## Mg5AgIn2Ga2 (space group P4/mbm, No. 127)
r2SCAN results
wavelength of the reflectance dip: 430 nm
reflectance at the dip minimum: 74 %

## Li4Ag4Al (space group I4/mmm, No. 139)
r2SCAN results
wavelength of the reflectance dip: 420 nm
reflectance at the dip minimum: 58 %

## Hf3Zn2Al4 (space group C2/m, No. 12)
r2SCAN results
wavelength of the reflectance dip: 510 nm
reflectance at the dip minimum: 46 %

## La2Pd2Sn (space group Immm)
r2SCAN results
wavelength of the reflectance dip: 390 nm
reflectance at the dip minimum: 37 %